DFT results

[rVV10] Hf3Zr2S9Se in Cm, sheet, 2 layers: VBM depth below vacuum = 6.33 eV
[DFT (PBE)] orthorhombic PbCaO₂ in Pmma, No. 51, (100) surface plane, 7.4 Å thick layer: VBM depth below vacuum = 3.24 eV
[DFT (PBEsol)] γ-LiAlO₂, (001) surface plane, 9.4 Å thick layer: VBM depth below vacuum = 6.35 eV
[DFT-LDA] tetragonal Y₂ScInN₄ in I4/mmm, No. 139, (100) surface plane, 7.2 Å thick layer: VBM depth below vacuum = 3.56 eV